Within PBEsol, intermetallic Nb2RuTi3 (space group P6_3/mmc) is found to have a lowest optical phonon at the zone centre (negative if imaginary) of 120.5 cm⁻¹.
Within r²SCAN, intermetallic Nb3Co2Rh (space group Cm) (at p = 12 GPa) is found to have a volume of 13.8 Å³ per atom.
ScSiGe (space group Cmcm) was studied in PBEsol, where its bulk modulus equals 91 GPa.
Within EV93, SiBi4Te7 (space group P-3m1) (remark: doubtful) is found to have a mean electronic relative permittivity of 29.29 and a long-wavelength refractive index (mean over directions) of 5.412.
Within HSE06, LiSeAsS (space group Cm) is found to have a shortest distance from S to its first shell of neighbours of 2.176 Å and a longest distance from S to its first shell of neighbours of 2.176 Å.
Within r²SCAN, intermetallic CoNiCu3 (space group Fmm2) (Fmm2-ordered) is found to have a calculated band gap of 0.00 eV.
ordered Sr0.25Ba0.75TiO3 (space group Amm2) was studied in LDA (remark: doubtful: it includes the strain energy of another functional's geometry), where its formation energy equals -3.55 eV per atom.
intermetallic Zr12In2SnBi (space group Fm-3) was studied in r²SCAN (remark: doubtful: the average over energy may be far from the value at the Fermi level itself, and can even change the other way), where its density of states within about 0.4 eV of the Fermi level equals 1.161 states/eV per atom.
Within vdW-DF2, C30H15IN9 (space group P1) is found to have a largest spin moment on one atom of 0.073 μB.
Y4Si5Ge (space group C2/m) was studied in r²SCAN, where its formation energy equals -0.73 eV per atom.
AlAgGeS4 (space group C2) was studied in PBE0 (remark: doubtful: it includes the strain energy of another functional's geometry), where its energy relative to the I-4 order equals 54.13 meV/atom.
intermetallic NbCr4Mo5 (space group P4/mmm) was studied in r²SCAN, where its density of states within about 0.2 eV of the Fermi level equals 0.676 states/eV per atom.
Within MGGAC, TiRh4Zn2Ge (space group P4/mmm) (+1% biaxial strain in the (001) plane) is found to have a density of states within about 0.2 eV of the Fermi level of 0.320 states/eV per atom.
Within r2SCAN+rVV10, the scandium hafnium nickel silicide ScHfNi4Si2 (space group Amm2) is found to have a density of states within about 0.2 eV of the Fermi level of 0.454 states/eV per atom.
ordered In1.5Ga0.5S2Te (space group Cm) (at p = 6 GPa) was studied in r²SCAN (remark: doubtful: the average over energy may be far from the value at the Fermi level itself, and can even change the other way), where its density of states within about 0.2 eV of the Fermi level equals 0.054 states/eV per atom.
Within HSE06, the manganese zinc nitride Mn2Zn2N (space group P4/mmm) (with the lattice vectors of Mn2Cu2N) is found to have a calculated band gap of 0.00 eV.
ordered Ga0.2Al0.8P0.8As0.2 (space group R3m) was studied in PBEsol, where its hole mass (harmonic mean over directions) equals 0.329 m_e.
the magnesium silver tin sulfide MgAg2SnS4 (space group P-42m) was studied in SevenNet-l3i5 (machine-learned potential), where its elastic constant C44 equals 20.67 GPa, its Poisson's ratio (Hill average) equals 0.366, its longitudinal speed of sound in a polycrystal equals 4.166 km/s, its transverse speed of sound in a polycrystal equals 1.917 km/s and its elastic Debye temperature equals 221.2 K.
HfZr4SiN2 (space group P-6m2) (+2.4% equibiaxial strain in (0001), other strain components zero) was studied in HSE12s, where its calculated band gap equals 0.00 eV.
Within LDA, AlB3P3As (space group Cm) (remark: doubtful: it includes the strain energy of another functional's geometry) is found to have a formation energy of -0.13 eV per atom.
Within MACE-MPA-0 (machine-learned potential), La6As2P3Te (space group C2/m) is found to have a formation energy of -1.62 eV per atom.
intermetallic CrCo5Cu2 (space group I4/mmm) was studied in PBEsol (remark: doubtful), where its elastic constant C13 equals 168.9 GPa, its elastic constant C33 equals 257.1 GPa, its elastic constant C44 equals 155.0 GPa, its largest spin moment on one atom equals 1.240 μB and its Poisson's ratio (Hill average) equals 0.285.
post-perovskite PtCaO3 (shear strain of +1.5% between the [100] and [010] directions) was studied in HSE12, where its calculated smallest direct gap equals 3.675 eV.
Within r²SCAN, intermetallic PtPdAuGa (space group P4mm) is found to have an elastic constant C13 of 161.5 GPa, an elastic constant C33 of 213.6 GPa, an elastic constant C44 of 57.93 GPa, a Poisson's ratio (Hill average) of 0.388, a longitudinal speed of sound in a polycrystal of 3.936 km/s and a transverse speed of sound in a polycrystal of 1.686 km/s.
the nickel platinum oxide NiPt3O8 (space group P-3m1) (+2.25% equibiaxial strain in (0001)) was studied in B3PW91, where its calculated smallest direct gap equals 2.309 eV.
Within r2SCAN+D3(BJ)-ATM, C2N2S2Se (space group Pnma) (+3.6% biaxial strain in the (001) plane) is found to have an electron effective mass of 0.83 electron masses.
Within vdW-DF2, CBr4 phase II (at p = 4 GPa) is found to have an electron effective mass of 1.78 electron masses.
Within SevenNet-0 (machine-learned potential), Zn3Be3Se5Te (space group P3m1) is found to have an elastic constant C44 of 20.90 GPa, a Poisson's ratio (Hill average) of 0.325, a longitudinal speed of sound in a polycrystal of 4.470 km/s, a transverse speed of sound in a polycrystal of 2.274 km/s and an elastic Debye temperature of 273.1 K.
Within PBEsol, the silver manganese selenide AgMnSe2 (space group R3m) is found to have a formation energy of -0.23 eV per atom.
the yttrium palladium zinc silicide Y2Pd3ZnSi4 (space group P-4m2) (+2% equibiaxial strain in (001)) was studied in HSE06, where its density of states within about 0.2 eV of the Fermi level equals 0.243 states/eV per atom, its energy relative to the unstrained cell equals 5.614 meV/atom and its mean in-plane stress, positive in tension equals 2.830 GPa.
Within r²SCAN, Bi2InS4I (space group C2/m) (-1.5% biaxial strain in the (001) plane) is found to have a hole mass (harmonic mean over directions) of 0.713 m_e, an energy relative to the unstrained cell of 3.375 meV/atom and a mean in-plane stress, positive in tension of -1.277 GPa.
Ga2AlP3 (space group Cm) (Cm order with 50% unlike pairs) was studied in PET-OMat-S (machine-learned potential), where its volume equals 20.9 Å³ per atom.